TaTiW8 (P-1) by OFR2 (remark: doubtful: it includes the strain energy of another functional's geometry) => ΔH_mix relative to TiW4 (C2/m) and TaW4 (C2/m) -2.373 meV/atom